Calculated properties

HSEsol run on rhombohedral Ga4LuIn3O12 in No. 146 (remark: doubtful: it includes the strain energy of another functional's geometry) finished: GaLuO3–GaInO3 mixing energy (R3 endmembers as reference) = 1.050 meV/atom